{"compound": "low-density amorphous structure of InGaZnO₄ at 5.53 grams per cubic centimetre", "system": "Zn atom (with a share of the trapped electrons; neighbours O at 1.94, 2.04 and 2.42 Å; nearest metal Ga at 2.49 Å; 1.68 Å from the defect) at an O vacancy (charge 0; the missing O was bonded to 1 Ga and 2 Zn; nearest metals Zn at 1.7 Å, Ga at 1.9 Å, Zn at 2.5 Å, Zn at 3.3 Å and Ga at 3.8 Å)", "method": "LAK ΔSCF on r²SCAN geometries", "remark": "not checked against measurements; a learned potential made the glass; it may ionize in a larger cell", "Zn 2p chemical shift in binding energy, referenced to the average of all Zn sites in the defect-free film [eV]": -0.39}